Simulation summary

Within r2SCAN, NaBa2NpO6 [C2/m] is found to have a volume per atom of 15.9 Å³/atom.